According to RPBE on r²SCAN geometries, Mo impurity in vanadium(III) nitride (#187) (Δμi ≤ 0 and vacancy E_f ≥ 0 as the only bounds on the rich limits, no limits from other compounds) (remark: not checked against measurements; this route is in doubt) has an activation energy for interstitial diffusion at equilibrium under V-rich conditions, referenced to the most stable site of 11.20 eV and an activation energy for interstitial diffusion at equilibrium under N-rich conditions, referenced to the most stable site of 13.14 eV.
According to optB86b-vdW on r²SCAN geometries, V impurity in titanium disilicide (#63) (Δμi ≤ 0 and vacancy E_f ≥ 0 as the only bounds on the rich limits, no limits from other compounds) (remark: not checked against measurements) has an activation energy for interstitial diffusion at equilibrium under Ti-rich conditions, referenced to the most stable site of 5.06 eV and an activation energy for interstitial diffusion at equilibrium under Si-rich conditions, referenced to the most stable site of 5.62 eV.